{"compound": "orthorhombic YHfNi2Al4", "space_group": "Amm2, #38", "system": "(0 1 0) face, d_slab = 10.1 Å", "method": "HSE06 hybrid DFT", "mean density of states in a window of roughly ±0.2 eV centred on EF [states/eV per atom]": 0.336}
{"compound": "ZrPdAg", "space_group": "I4mm", "system": "(110) surface, 12.3 Å film", "method": "DFT (PBEsol)", "mean density of states in a window of roughly ±0.2 eV centred on EF [states/eV per atom]": 0.617}
{"compound": "monoclinic SrY2Ni4Ga2", "space_group": "C2/m, #12", "system": "(0 1 0) face, d_slab = 8.1 Å", "method": "r2SCAN meta-GGA", "mean density of states in a window of roughly ±0.2 eV centred on EF [states/eV per atom]": 0.832}
{"compound": "tetragonal Zr4PtGa", "space_group": "I422, #97", "system": "(1 0 0) face, d_slab = 6.7 Å", "method": "rev-vdW-DF2", "mean density of states in a window of roughly ±0.2 eV centred on EF [states/eV per atom]": 0.963}
{"compound": "orthorhombic CaMgNi2In4", "space_group": "Amm2, #38", "system": "(0 1 0) face, d_slab = 10.5 Å", "method": "DFT (PBEsol)", "remark": "doubtful", "mean density of states in a window of roughly ±0.2 eV centred on EF [states/eV per atom]": 0.534}
{"compound": "monoclinic MnNi4Ge", "space_group": "C2/m, #12", "system": "(1 0 0) face, d_slab = 15.0 Å", "method": "r2SCAN meta-GGA", "mean density of states in a window of roughly ±0.2 eV centred on EF [states/eV per atom]": 0.712, "spin polarization P close to the Fermi level [%]": -34.26, "maximum local spin moment [Bohr magnetons]": 3.602}
{"compound": "cubic V2MoMn", "space_group": "F-43m, #216", "system": "(1 1 0) face, d_slab = 8.3 Å", "method": "r2SCAN meta-GGA", "mean density of states in a window of roughly ±0.2 eV centred on EF [states/eV per atom]": 0.986}
{"compound": "hexagonal Mg3Y3PtPd2", "space_group": "P-62m, #189", "system": "(10-10) face, d_slab = 19.0 Å", "method": "HSE06 hybrid DFT", "mean density of states in a window of roughly ±0.2 eV centred on EF [states/eV per atom]": 0.630}
{"compound": "tetragonal SrRuIrGa2", "space_group": "I-4m2, #119", "system": "(1 0 0) face, d_slab = 8.5 Å", "method": "r2SCAN+SOC", "mean density of states in a window of roughly ±0.2 eV centred on EF [states/eV per atom]": 0.700}
{"compound": "Ti2Pd2Ag", "system": "(100)-oriented film, thickness t ≈ 15 Å (ordered-cell indices)", "method": "DFT (PBEsol)", "remark": "doubtful: the cells may be in different spin or electronic states, so their differences needn't come from the stated change", "mean density of states in a window of roughly ±0.2 eV centred on EF [states/eV per atom]": 1.139}
{"compound": "tetragonal SrMgZnGa2", "space_group": "I-4m2, #119", "system": "(1 0 0) face, d_slab = 4.4 Å", "method": "DFT (PBEsol)", "remark": "doubtful", "mean density of states in a window of roughly ±0.2 eV centred on EF [states/eV per atom]": 0.500}
{"compound": "RuRh4", "space_group": "I4/m", "method": "r2SCAN meta-GGA", "mean density of states in a window of roughly ±0.2 eV centred on EF [states/eV per atom]": 1.168}
{"compound": "Ga2AsSb", "space_group": "P21", "system": "(001) surface, 10.9 Å film", "method": "DFT (PBEsol)", "mean density of states in a window of roughly ±0.2 eV centred on EF [states/eV per atom]": 0.386}
{"compound": "beta-uranium sesquinitride", "method": "MS1", "mean density of states in a window of roughly ±0.2 eV centred on EF [states/eV per atom]": 0.760, "spin polarization P close to the Fermi level [%]": 99.10, "maximum local spin moment [Bohr magnetons]": 1.526}
{"compound": "hexagonal MnAl6Si2", "space_group": "P-62m, #189", "system": "(10-10) face, d_slab = 17.7 Å", "method": "optB86b-vdW", "mean density of states in a window of roughly ±0.2 eV centred on EF [states/eV per atom]": 0.405}
{"compound": "tetragonal IrPt4Ni5", "space_group": "P4/mmm, #123", "system": "(1 0 1) face, d_slab = 10.6 Å", "method": "HSE06 hybrid DFT", "mean density of states in a window of roughly ±0.2 eV centred on EF [states/eV per atom]": 0.363, "spin polarization P close to the Fermi level [%]": -12.00, "maximum local spin moment [Bohr magnetons]": 1.436}
{"compound": "PaO2", "space_group": "Fm-3m", "method": "r2SCAN meta-GGA", "mean density of states in a window of roughly ±0.2 eV centred on EF [states/eV per atom]": 0.762, "mean Fermi velocity ⟨vF⟩ [10⁵ m/s]": 2.242}
{"compound": "Ti3Mo2Zn", "system": "(101)-oriented film, roughly 9 Å in thickness, corresponding to a {310} face of the cubic parent", "method": "DFT (PBEsol)", "mean density of states in a window of roughly ±0.2 eV centred on EF [states/eV per atom]": 1.132}
{"compound": "ScTiIrNi", "space_group": "F-43m", "system": "(110) surface, 10.9 Å film", "method": "HISS+SOC", "mean density of states in a window of roughly ±0.2 eV centred on EF [states/eV per atom]": 0.475}
{"compound": "tetragonal HfGaAl", "space_group": "P4/nmm, #129", "system": "(0 0 1) face, d_slab = 7.0 Å", "method": "HSE06 hybrid DFT", "mean density of states in a window of roughly ±0.2 eV centred on EF [states/eV per atom]": 0.718}
{"compound": "UCuPO", "space_group": "P4/nmm", "system": "(100) surface, 7.4 Å film", "method": "r2SCAN meta-GGA", "mean density of states in a window of roughly ±0.2 eV centred on EF [states/eV per atom]": 0.294, "spin polarization P close to the Fermi level [%]": 80.18, "maximum local spin moment [Bohr magnetons]": 2.110}
{"compound": "tetragonal Ga2Sn2Bi", "space_group": "P4/mbm, #127", "system": "(1 0 0) face, d_slab = 12.8 Å", "method": "DFT (PBEsol)", "remark": "doubtful", "mean density of states in a window of roughly ±0.2 eV centred on EF [states/eV per atom]": 0.387}
{"compound": "rhombohedral HfTi3C2N2", "space_group": "R3m, #160", "system": "(11-20) face, d_slab = 7.7 Å", "method": "HSE06 hybrid DFT", "mean density of states in a window of roughly ±0.2 eV centred on EF [states/eV per atom]": 0.255}
{"compound": "Ta2NbWC4", "space_group": "P4mm", "method": "HSE06 hybrid DFT", "mean density of states in a window of roughly ±0.2 eV centred on EF [states/eV per atom]": 0.293}